Simulation summary

The reaction O-WF3(OH)2* + H2O → O-WF2(OH)3* + HF (co-reactant's ligand exchange; following O-H* + WF6 → O-WF5* + HF and then O-WF5* + H2O → O-WF4(OH)* + HF and then O-WF4(OH)* + H2O → O-WF3(OH)2* + HF; the grafted W is bonded to one O of the surface) on hydroxylated α-cristobalite SiO2(101) (single silanols, 4.9 OH/nm²) (simulation box cross-sectional area: 1.63 nm2) was studied in transition-state theory on HSE06-D3(BJ)//r2SCAN+rVV10 with a ωB97M-V cluster correction (remark: r2SCAN+rVV10 missed its lab check on barriers; a higher saddle may lie on the way; the products lie above the transition state), where its log10 of the barrier-crossing rate in s⁻¹ per vacant site from the gas phase at 100 °C and 1 Torr equals -4.4, its log10 of the barrier-crossing rate in s⁻¹ per vacant site from the gas phase at 200 °C and 1 Torr equals -3.1, its log10 of the barrier-crossing rate in s⁻¹ per vacant site from the gas phase at 300 °C and 1 Torr equals -2.4, its log10 of the barrier-crossing rate in s⁻¹ per vacant site from the gas phase at 400 °C and 1 Torr equals -1.8, its log10 of the rate constant (s⁻¹) for reaction from the adsorbed state at 100 °C equals -3.7 and its log10 of the rate constant (s⁻¹) for reaction from the adsorbed state at 200 °C equals -0.4.